DFT results

MACE-MPA-0 (machine-learned potential) predicts that Cs2AgAuTe2 (space group P-6m2) has an elastic constant C44 of 8.07 GPa, a Poisson's ratio (Hill average) of 0.275, a longitudinal speed of sound in a polycrystal of 2.570 km/s, a transverse speed of sound in a polycrystal of 1.433 km/s and an elastic Debye temperature of 140.6 K.
PET-MAD-S 1.6 (machine-learned potential) gives In2N7Sc2Y3 (space group R-3m, #166) an elastic constant C44 of 90.17 GPa, a Poisson's ratio (Hill average) of 0.243, a longitudinal speed of sound in a polycrystal of 7.063 km/s, a transverse speed of sound in a polycrystal of 4.116 km/s and an elastic Debye temperature of 576.9 K.
MACE-MPA-0 (machine-learned potential) predicts that Sr2CaTe3 (space group P-3m1) has an elastic constant C44 of 27.52 GPa, a Poisson's ratio (Hill average) of 0.235, a longitudinal speed of sound in a polycrystal of 3.728 km/s, a transverse speed of sound in a polycrystal of 2.193 km/s and an elastic Debye temperature of 218.8 K.
SG4 predicts that Hg2S3Te3Zn4 (space group P3m1, #156) has an elastic constant C44 of 12.66 GPa, a Poisson's ratio (Hill average) of 0.358, a longitudinal speed of sound in a polycrystal of 3.530 km/s, a transverse speed of sound in a polycrystal of 1.662 km/s and an elastic Debye temperature of 189.4 K.